According to PBEsol, LuFeSi (Cmcm) has an incompressibility of 132 GPa.

According to PBEsol, Ge₃C₂ (#119) has a crystal density of 5.647 g/cc, a mean nearest-neighbour (NN) spacing of 2.017 Å, an a of 2.871 Å, a lattice parameter c of 34.53 Å and an average distance from the Ge site to its first coordination shell of 2.374 Å.

According to PBEsol, Mg2PN3 (Cmc21) (-1.2% uniaxial strain along [010]) has an elastic strain energy of 1.020 meV per atom and a tension-positive uniaxial stress of -2.424 GPa.

According to r2SCAN, TiTaV₂C₄ (#12) (in the HfTaV₂C₄ lattice) has a DOS near E_F (about ±0.2 eV) of 0.480 states/eV per atom.

At the r2SCAN-L level, B2 NiTi (Pm-3m) shows a spectral reflectance at 589 nm of 38.97 %, a real refractive index (589 nm) of 3.642, an extinction coefficient k at 589 nm of 1.524, a real refractive index (193 nm) of 1.235 and an extinction coefficient k at 193 nm of 2.036.

At the HSE06 level, Pd₂Al (#140) shows a DOS near E_F (about ±0.2 eV) of 0.281 states/eV per atom.

At the MACE-MPA-0 (machine-learned potential) level, SnAl₂C (#166) shows a G_Hill of 29.08 GPa, a Hill Young's modulus E_H of 77.98 GPa, a C11 of 175.6 GPa, a C12 of 59.13 GPa, a C13 of 10.61 GPa and a C33 of 222.5 GPa.

According to r2SCAN-L, Ti₂PdSb₃ (#115) has a DOS near E_F (about ±0.2 eV) of 0.661 states/eV per atom.